First-principles data

We ran PET-OMAD-S (machine-learned potential) on Ag3PSe4 (space group No. 121) and found that its shear modulus (VRH average) is 13.15 GPa, its Hill-averaged Young's modulus is 36.61 GPa, its C11 is 68.70 GPa, its C12 is 51.66 GPa, its C13 is 49.88 GPa and its C33 is 65.46 GPa.